DFT results

[r2SCAN+rVV10] Ba3SiO (Imma): E_form = -1.4 eV/atom
[hybrid DFT (HSE06)] Zr4AgAl3 (I4/mmm): E_form = -0.4 eV/atom
[PET-OMAD-S (machine-learned potential)] MgZnS2 (I-42d): E_form = -1.1 eV/atom
[LAK] Ni2AuSn (Fm-3m): E_form = 0.1 eV/atom
[DFT-PBEsol] K4PdPtH4 (Cmmm): E_form = -0.3 eV/atom
[PET-OMat-S (machine-learned potential)] InGa2BAs3P (Cm): E_form = -0.1 eV/atom
[MS2] GeSiO4 (Cmmm) (remark: doubtful: it includes the strain energy of another functional's geometry): E_form = -2.1 eV/atom
[AM05] SnCd3S2Se2 (R3m) (remark: doubtful: it includes the strain energy of another functional's geometry): E_form = -0.4 eV/atom